Task: estimate the r2SCAN meta-GGA result for AlPd3 (R-3m).
Answer: average volume per atom 14.5 Å³ per atom

Q: What does optB88-vdW give for RuAgZnSn (F-43m) (at the lattice parameters of RuRhZnSn)?
A: The density of states N(E) averaged over approximately E_F ± 0.2 eV is 0.546 states/eV per atom and the mean Fermi speed is 6.035 10⁵ m/s.

Q: What does r2SCAN+D4 give for CuInSiS4 (I-4) (+1% biaxial strain in the (001) plane, other dimensions held)?
A: The total (electronic + ionic) dielectric constant is 9.0.

Q: What does optB86b-vdW give for Ti3Nb (Cmcm)?
A: The density of states N(E) averaged over approximately E_F ± 0.2 eV is 1.285 states/eV per atom.